Calculated properties

TiN(001)/W-terminated W<sub>2</sub>B(001); r²SCAN+rVV10; contact angle: 50 degrees